DFT results

[DFT (r2SCAN)] B1 Bi1 O4 Sr1 (space group C2/m, #12): energy separation ΔE to the next valence band = 0.07 eV
[DFT (r2SCAN)] F4 Ga1 K1 (space group Pnma, #62): energy separation ΔE to the next valence band = 0.00 eV
[r2SCAN+rVV10] Ga2 Te4 Zn1 (space group P-42m, #111): energy separation ΔE to the next valence band = 0.00 eV
[DFT (r2SCAN)] high-pressure CsB5O8: energy separation ΔE to the next valence band = 0.00 eV
[r2SCAN+rVV10] Ga1 Sb1 Se5 Sr2 (space group Cmc2_1, #36): energy separation ΔE to the next valence band = 0.28 eV
[DFT (r2SCAN)] As1 Ga1 O3 (space group Cm, #8): energy separation ΔE to the next valence band = 0.84 eV
[r2SCAN+rVV10] Cs3 H1 Se1 (space group Pmmn, #59): energy separation ΔE to the next valence band = 0.00 eV
[r2SCAN+rVV10] Dy1 Se6 Tb2 Tl3 (space group C2/m, #12): energy separation ΔE to the next valence band = 1.01 eV
[DFT (r2SCAN)] LaMgON (space group Pca21): energy separation ΔE to the next valence band = 0.03 eV
[DFT (r2SCAN)] Cs3 O21 P7 Pb2 (space group P-1, #2): energy separation ΔE to the next valence band = 0.03 eV
[DFT (r2SCAN)] Al2 Ba1 P2 (space group P2_1/c, #14): energy separation ΔE to the next valence band = 0.20 eV
[r2SCAN+rVV10] CdCl2·2H2O (space group C2/m): energy separation ΔE to the next valence band = 0.45 eV
[DFT (r2SCAN)] AgTaF6 (space group P42/mcm): energy separation ΔE to the next valence band = 0.02 eV
[DFT (r2SCAN)] Sm3SbO7 (space group Cmcm): energy separation ΔE to the next valence band = 0.06 eV
[r2SCAN+rVV10] Br1 O1 Sb1 (space group C2/m, #12): energy separation ΔE to the next valence band = 0.82 eV
[r2SCAN+rVV10] Ag1 Cd2 Cl8 Tl1 (space group P2/m, #10): energy separation ΔE to the next valence band = 0.01 eV
[DFT (r2SCAN)] Ba2 Ca1 Cl2 O2 (space group I4/mmm, #139): energy separation ΔE to the next valence band = 0.00 eV
[DFT (r2SCAN)] Cs1 F12 Sc3 Tl2 (space group R-3m, #166): energy separation ΔE to the next valence band = 0.26 eV
[DFT (r2SCAN)] Li2BiSbSe4 (space group P2/m): energy separation ΔE to the next valence band = 0.51 eV
[DFT (r2SCAN)] half-Heusler HoPtSb: energy separation ΔE to the next valence band = 0.00 eV
[DFT (r2SCAN)] Cl1 In1 O4 Sb2 (space group P4/mmm, #123): energy separation ΔE to the next valence band = 1.17 eV
[DFT (r2SCAN)] O6 Pb1 Rb2 Se2 (space group R-3m, #166): energy separation ΔE to the next valence band = 0.56 eV
[DFT (r2SCAN)] Ba3 Ge1 O5 (space group P-43m, #215): energy separation ΔE to the next valence band = 0.00 eV
[r2SCAN+rVV10] C13H14N2O5S (space group P-1, #2): energy separation ΔE to the next valence band = 0.07 eV